When V2MnCoIr2Al2 (P-4m2) is calculated with r2SCAN, the ε1 at 633 nm is 8.4 and the imaginary part of the dielectric function at 633 nm is 18. We ran r2SCAN on ZrTi2Fe (P4/mmm, tetragonal) and found that its number of electrons in occupied 4d states per Zr atom is 3.3, its Zr 4d-band center vs. EF (occupied states) is -1.30 eV, its number of electrons in occupied 3d states per Ti atom is 2.9, its Ti 3d-band center vs. EF (occupied states) is -1.62 eV, its number of electrons in occupied 3d states per Fe atom is 6.9 and its Fe 3d-band center vs. EF (occupied states) is -1.97 eV. When Ru3Sn2S2 (R-3m, rhombohedral) is calculated with r2SCAN, the N(EF) including spin-orbit coupling is 0.37 per eV per atom. We ran r2SCAN on AgCrHfS4 (P2, monoclinic) and found that its formation enthalpy is -1.2 eV atom⁻¹. We ran r²SCAN+rVV10 on AcSI (R-3m, rhombohedral) and found that its electron effective mass in the ab plane is 0.90 m0 and its electron effective mass me* along the c direction is 19 m0. When Li3Cr2VO6 (C2/m, monoclinic) is calculated with r²SCAN+U, the electron DOS mass mde is 19 m0, the effective density of states in the conduction band at 300 K is 2e+21 per cm³, the energy distance to the next-lowest conduction band with the same spin orientation is 0.82 eV, the hole effective mass mh* is 5.3 m0, the hole density-of-states effective mass is 11 m0 and the valence band effective density of states Nv at 300 K is 9.8e+20 per cm³. When C6H9N7O3 (P-1, triclinic) is calculated with r²SCAN+rVV10, the dNN(H–O) is 0.97 angstrom, the dNN(H–N) is 1.01 angstrom, the dNN(C–H) is 1.09 angstrom, the dNN(C–O) is 1.22 angstrom, the shortest N–N distance is 1.29 angstrom and the dNN(C–N) is 1.30 angstrom. When C13H11BrN2O (P-1, triclinic) is calculated with r²SCAN+rVV10, the electron mass 20° off the [110] direction is 6.8 m0, the electron mass 19° off the a-axis is 13 m0 and the electron mass 9° off the [011] direction is 33 m0.